formula	space group	method	mean spacing of the layers [Å]
HfZrSe3Te	No. 11	PBE+D3(BJ)	6.239